rev-vdW-DF2 predicts that the band of the Si-O stretch of OH bonded to Si (mixed with the motion of the slab's own bonds; bend of OH bonded to Si; the higher in wavenumber of 2 such; one mode per cell) at the reacting site after the step O-H* + O-Si(nPr)Cl2* → (O)2Si(nPr)Cl* + HCl (earlier: Si(nPr)Cl3 binds at O-H and loses Cl as HCl) on amorphous SiO$_2$ surface carrying 4.1 × 10¹⁴ OH/cm² (in-plane cell area of 1.5 nm²) (remark: one small patch, and a learned potential made the glass; the product may have lower forms) has a mean length of the stretching bonds of 1.612 Å. PBEsol gives the band of the symmetric Ru-N stretch of N bonded to C and three Ru (mixed with the motion of the slab's own bonds; one mode per cell) at the reacting site after the step NMe2* → NMe* + CH3* (earlier: NMe2 is adsorbed alone) on bare ruthenium (0001) substrate (in-plane cell area of 1.0 nm²) (remark: the product may have lower forms) a mean length of the stretching bonds of 2.005 Å.